At the PET-OMat-S (machine-learned potential) level, half-Heusler TiPdGe ((110) in-plane biaxial strain of -1.5%) (remark: without LO-TO splitting) shows a maximum zone-center phonon frequency (no LO-TO splitting) of 254 cm⁻¹.
At the r2SCAN level, ZnVF6 [R-3m, No. 166] (remark: without LO-TO splitting) shows a maximum zone-center phonon frequency (no LO-TO splitting) of 644 cm⁻¹.
At the PBEsol level, Ca2MgNAs [P4/mmm, No. 123] (remark: without LO-TO splitting) shows a maximum zone-center phonon frequency (no LO-TO splitting) of 546 cm⁻¹.
According to PET-MAD-S 1.6 (machine-learned potential), Sr2AlTaO6 (strontium aluminum tantalate) [I4/m, No. 87] (keeping the Sr2AlBiO6 lattice) (remark: doubtful; without LO-TO splitting) has a maximum zone-center phonon frequency (no LO-TO splitting) of 806 cm⁻¹.